First-principles data

the gas-phase reaction [Zn(NHMe)2]2 → 2 Zn(NHMe)2 | a collision-limit estimate on CCSD(T)//PBE0-D3(BJ) (remark: not checked against measurements) | log10 of an upper bound on the high-pressure rate constant in s⁻¹ (200 °C): 1.7 | log10 of an upper bound on the high-pressure rate constant in s⁻¹ (300 °C): 4.8 | log10 of an upper bound on the high-pressure rate constant in s⁻¹ (400 °C): 6.9
gas-phase reaction NbF5(NCMe) → NbF5 + MeCN, NCMe: acetonitrile | a collision-limit estimate on CCSD(T)//PBE0-D3(BJ) (remark: not checked against measurements) | log10 of an upper bound on the high-pressure rate constant in s⁻¹ (200 °C): 8.2 | log10 of an upper bound on the high-pressure rate constant in s⁻¹ (300 °C): 9.8 | log10 of an upper bound on the high-pressure rate constant in s⁻¹ (400 °C): 11.0
gas-phase reaction ZrCl4(NH3) → ZrCl4 + NH3 | a collision-limit estimate on ωB97M-V//PBE0-D3(BJ) (remark: not checked against measurements) | log10 of an upper bound on the high-pressure rate constant in s⁻¹ (200 °C): 6.6 | log10 of an upper bound on the high-pressure rate constant in s⁻¹ (300 °C): 8.4 | log10 of an upper bound on the high-pressure rate constant in s⁻¹ (400 °C): 9.6
gas-phase reaction Pd(PF3)3 → Pd(PF3)2 + PF3 | a collision-limit estimate on r2SCAN-D4//PBE0-D3(BJ) (remark: not checked against measurements) | log10 of an upper bound on the high-pressure rate constant in s⁻¹ (200 °C): 5.6 | log10 of an upper bound on the high-pressure rate constant in s⁻¹ (300 °C): 7.7 | log10 of an upper bound on the high-pressure rate constant in s⁻¹ (400 °C): 9.2
gas-phase reaction RuF → Ru + F | a collision-limit estimate on ωB97M(2)//PBE0-D3(BJ) (remark: not checked against measurements; spin-orbit coupling is treated only roughly) | log10 of an upper bound on the high-pressure rate constant in s⁻¹ (200 °C): -29.4 | log10 of an upper bound on the high-pressure rate constant in s⁻¹ (300 °C): -21.6 | log10 of an upper bound on the high-pressure rate constant in s⁻¹ (400 °C): -16.1
gas-phase reaction Cr(triaz)3 → Cr(triaz)2 + triaz, triaz: 1,3-diisopropyltriazenido | a collision-limit estimate on PBE0-D3(BJ) (remark: not checked against measurements) | log10 of an upper bound on the high-pressure rate constant in s⁻¹ (200 °C): -5.6 | log10 of an upper bound on the high-pressure rate constant in s⁻¹ (300 °C): -0.7 | log10 of an upper bound on the high-pressure rate constant in s⁻¹ (400 °C): 2.8
the gas-phase reaction BiCl2(OH) → BiCl2 + OH | a collision-limit estimate on r2SCAN-D4//PBE0-D3(BJ) (remark: not checked against measurements) | log10 of an upper bound on the high-pressure rate constant in s⁻¹ (200 °C): -15.6 | log10 of an upper bound on the high-pressure rate constant in s⁻¹ (300 °C): -9.9 | log10 of an upper bound on the high-pressure rate constant in s⁻¹ (400 °C): -5.8
gas-phase reaction Zr(NMe2)2 → Zr(NMe2) + NMe2 | a collision-limit estimate on CCSD(T)//PBE0-D3(BJ) (remark: not checked against measurements; a ground state's spin is unsure) | log10 of an upper bound on the high-pressure rate constant in s⁻¹ (200 °C): -22.4 | log10 of an upper bound on the high-pressure rate constant in s⁻¹ (300 °C): -15.1 | log10 of an upper bound on the high-pressure rate constant in s⁻¹ (400 °C): -9.9
the gas-phase reaction SiH3(nPr) → SiH3 + nPr | a collision-limit estimate on ωB97M(2)//PBE0-D3(BJ) (remark: not checked against measurements) | log10 of an upper bound on the high-pressure rate constant in s⁻¹ (200 °C): -20.7 | log10 of an upper bound on the high-pressure rate constant in s⁻¹ (300 °C): -13.8 | log10 of an upper bound on the high-pressure rate constant in s⁻¹ (400 °C): -8.9
gas-phase reaction HfCp(NEtMe)3 → HfCp(NEtMe)2 + NEtMe | a collision-limit estimate on r2SCAN-D4//PBE0-D3(BJ) (remark: not checked against measurements) | log10 of an upper bound on the high-pressure rate constant in s⁻¹ (200 °C): -17.6 | log10 of an upper bound on the high-pressure rate constant in s⁻¹ (300 °C): -11.0 | log10 of an upper bound on the high-pressure rate constant in s⁻¹ (400 °C): -6.3
gas-phase reaction BCl(OH)2 → B(OH)2 + Cl | a collision-limit estimate on r2SCAN-D4//PBE0-D3(BJ) (remark: not checked against measurements) | log10 of an upper bound on the high-pressure rate constant in s⁻¹ (200 °C): -37.9 | log10 of an upper bound on the high-pressure rate constant in s⁻¹ (300 °C): -28.3 | log10 of an upper bound on the high-pressure rate constant in s⁻¹ (400 °C): -21.6
gas-phase reaction Al(OiPr)3 → Al(OiPr)2 + OiPr | a collision-limit estimate on PBE0-D3(BJ) (remark: not checked against measurements) | log10 of an upper bound on the high-pressure rate constant in s⁻¹ (200 °C): -29.6 | log10 of an upper bound on the high-pressure rate constant in s⁻¹ (300 °C): -20.7 | log10 of an upper bound on the high-pressure rate constant in s⁻¹ (400 °C): -14.4
gas-phase reaction [Ca(OtBu)2]2 → 2 Ca(OtBu)2 | a collision-limit estimate on ωB97M-V//PBE0-D3(BJ) (remark: not checked against measurements) | log10 of an upper bound on the high-pressure rate constant in s⁻¹ (200 °C): -6.8 | log10 of an upper bound on the high-pressure rate constant in s⁻¹ (300 °C): -1.7 | log10 of an upper bound on the high-pressure rate constant in s⁻¹ (400 °C): 1.8
gas-phase reaction MgCl(OMe) → MgCl + OMe | a collision-limit estimate on PBE0-D3(BJ) (remark: not checked against measurements) | log10 of an upper bound on the high-pressure rate constant in s⁻¹ (200 °C): -21.9 | log10 of an upper bound on the high-pressure rate constant in s⁻¹ (300 °C): -14.9 | log10 of an upper bound on the high-pressure rate constant in s⁻¹ (400 °C): -10.0
gas-phase reaction BCl(OH)2 → BCl(OH) + OH | a collision-limit estimate on PBE0-D3(BJ) (remark: not checked against measurements) | log10 of an upper bound on the high-pressure rate constant in s⁻¹ (200 °C): -47.1 | log10 of an upper bound on the high-pressure rate constant in s⁻¹ (300 °C): -35.6 | log10 of an upper bound on the high-pressure rate constant in s⁻¹ (400 °C): -27.6
gas-phase reaction MoCpEt(CO)3 → MoCpEt(CO)2 + CO | a collision-limit estimate on r2SCAN-D4//PBE0-D3(BJ) (remark: not checked against measurements) | log10 of an upper bound on the high-pressure rate constant in s⁻¹ (200 °C): 4.7 | log10 of an upper bound on the high-pressure rate constant in s⁻¹ (300 °C): 7.0 | log10 of an upper bound on the high-pressure rate constant in s⁻¹ (400 °C): 8.6
the gas-phase reaction Ge(allyl)2 → Ge(allyl) + allyl | a collision-limit estimate on ωB97M-V//PBE0-D3(BJ) (remark: not checked against measurements) | log10 of an upper bound on the high-pressure rate constant in s⁻¹ (200 °C): -3.1 | log10 of an upper bound on the high-pressure rate constant in s⁻¹ (300 °C): 0.8 | log10 of an upper bound on the high-pressure rate constant in s⁻¹ (400 °C): 3.5
gas-phase reaction In(NMe2)(OH)2 → In(NMe2)(OH) + OH | a collision-limit estimate on ωB97M-V//PBE0-D3(BJ) (remark: not checked against measurements) | log10 of an upper bound on the high-pressure rate constant in s⁻¹ (200 °C): -20.9 | log10 of an upper bound on the high-pressure rate constant in s⁻¹ (300 °C): -14.0 | log10 of an upper bound on the high-pressure rate constant in s⁻¹ (400 °C): -9.2
the gas-phase reaction ZnMe(StBu) → ZnMe + StBu | a collision-limit estimate on PBE0-D3(BJ) (remark: not checked against measurements) | log10 of an upper bound on the high-pressure rate constant in s⁻¹ (200 °C): -18.5 | log10 of an upper bound on the high-pressure rate constant in s⁻¹ (300 °C): -12.1 | log10 of an upper bound on the high-pressure rate constant in s⁻¹ (400 °C): -7.6
gas-phase reaction SnCl2(thf) → SnCl2 + THF, thf: tetrahydrofuran | a collision-limit estimate on PBE0-D3(BJ) (remark: not checked against measurements) | log10 of an upper bound on the high-pressure rate constant in s⁻¹ (200 °C): 9.7 | log10 of an upper bound on the high-pressure rate constant in s⁻¹ (300 °C): 11.2 | log10 of an upper bound on the high-pressure rate constant in s⁻¹ (400 °C): 12.3
the gas-phase reaction Si(NMe2)3(OiPr) → Si(NMe2)2(OiPr) + NMe2 | a collision-limit estimate on r2SCAN-D4//PBE0-D3(BJ) (remark: not checked against measurements) | log10 of an upper bound on the high-pressure rate constant in s⁻¹ (200 °C): -21.0 | log10 of an upper bound on the high-pressure rate constant in s⁻¹ (300 °C): -13.8 | log10 of an upper bound on the high-pressure rate constant in s⁻¹ (400 °C): -8.7
gas-phase reaction ReCp(CO)2(PEt3) → ReCp(CO)(PEt3) + CO | a collision-limit estimate on r2SCAN-D4//PBE0-D3(BJ) (remark: not checked against measurements) | log10 of an upper bound on the high-pressure rate constant in s⁻¹ (200 °C): -17.4 | log10 of an upper bound on the high-pressure rate constant in s⁻¹ (300 °C): -11.2 | log10 of an upper bound on the high-pressure rate constant in s⁻¹ (400 °C): -6.8
gas-phase reaction Ir(dmae)3 → Ir(dmae)2 + dmae, dmae: 2-dimethylaminoethoxo | a collision-limit estimate on ωB97M(2)//PBE0-D3(BJ) (remark: not checked against measurements; the functionals disagree widely) | log10 of an upper bound on the high-pressure rate constant in s⁻¹ (200 °C): -3.7 | log10 of an upper bound on the high-pressure rate constant in s⁻¹ (300 °C): 0.9 | log10 of an upper bound on the high-pressure rate constant in s⁻¹ (400 °C): 4.1
gas-phase reaction GeH2(OMe2) → GeH2 + Me2O | a collision-limit estimate on PBE0-D3(BJ) (remark: not checked against measurements) | log10 of an upper bound on the high-pressure rate constant in s⁻¹ (200 °C): 9.2 | log10 of an upper bound on the high-pressure rate constant in s⁻¹ (300 °C): 10.5 | log10 of an upper bound on the high-pressure rate constant in s⁻¹ (400 °C): 11.4
gas-phase reaction [RuCp(CO)2]2 → 2 RuCp(CO)2 | a collision-limit estimate on r2SCAN-D4//PBE0-D3(BJ) (remark: not checked against measurements) | log10 of an upper bound on the high-pressure rate constant in s⁻¹ (200 °C): -4.2 | log10 of an upper bound on the high-pressure rate constant in s⁻¹ (300 °C): 0.1 | log10 of an upper bound on the high-pressure rate constant in s⁻¹ (400 °C): 3.2
the gas-phase reaction GaH3(NH2Me) → GaH3 + MeNH2 | a collision-limit estimate on CCSD(T)//PBE0-D3(BJ) (remark: not checked against measurements) | log10 of an upper bound on the high-pressure rate constant in s⁻¹ (200 °C): 6.0 | log10 of an upper bound on the high-pressure rate constant in s⁻¹ (300 °C): 7.9 | log10 of an upper bound on the high-pressure rate constant in s⁻¹ (400 °C): 9.2
gas-phase reaction Pb(OMe)4 → Pb(OMe)3 + OMe | a collision-limit estimate on ωB97M-V//PBE0-D3(BJ) (remark: not checked against measurements) | log10 of an upper bound on the high-pressure rate constant in s⁻¹ (200 °C): 0.2 | log10 of an upper bound on the high-pressure rate constant in s⁻¹ (300 °C): 3.5 | log10 of an upper bound on the high-pressure rate constant in s⁻¹ (400 °C): 5.8
gas-phase reaction Ti(MeCp)(OEt)3 → Ti(MeCp)(OEt)2 + OEt | a collision-limit estimate on PBE0-D3(BJ) (remark: not checked against measurements) | log10 of an upper bound on the high-pressure rate constant in s⁻¹ (200 °C): -16.3 | log10 of an upper bound on the high-pressure rate constant in s⁻¹ (300 °C): -9.7 | log10 of an upper bound on the high-pressure rate constant in s⁻¹ (400 °C): -5.2
gas-phase reaction [InH2(OMe)]2 → 2 InH2(OMe) | a collision-limit estimate on ωB97M-V//PBE0-D3(BJ) (remark: not checked against measurements) | log10 of an upper bound on the high-pressure rate constant in s⁻¹ (200 °C): -3.8 | log10 of an upper bound on the high-pressure rate constant in s⁻¹ (300 °C): 0.2 | log10 of an upper bound on the high-pressure rate constant in s⁻¹ (400 °C): 3.0
gas-phase reaction TeH(NEt2) → TeH + NEt2 | a collision-limit estimate on ωB97M-V//PBE0-D3(BJ) (remark: not checked against measurements; spin-orbit coupling is treated only roughly) | log10 of an upper bound on the high-pressure rate constant in s⁻¹ (200 °C): 0.6 | log10 of an upper bound on the high-pressure rate constant in s⁻¹ (300 °C): 3.6 | log10 of an upper bound on the high-pressure rate constant in s⁻¹ (400 °C): 5.6
gas-phase reaction HfMe4 → HfMe3 + Me | a collision-limit estimate on ωB97M(2)//PBE0-D3(BJ) (remark: not checked against measurements) | log10 of an upper bound on the high-pressure rate constant in s⁻¹ (200 °C): -19.4 | log10 of an upper bound on the high-pressure rate constant in s⁻¹ (300 °C): -12.8 | log10 of an upper bound on the high-pressure rate constant in s⁻¹ (400 °C): -8.1
gas-phase reaction AuCl(C2H4) → AuCl + C2H4 | a collision-limit estimate on r2SCAN-D4//PBE0-D3(BJ) (remark: not checked against measurements) | log10 of an upper bound on the high-pressure rate constant in s⁻¹ (200 °C): -6.6 | log10 of an upper bound on the high-pressure rate constant in s⁻¹ (300 °C): -2.4 | log10 of an upper bound on the high-pressure rate constant in s⁻¹ (400 °C): 0.5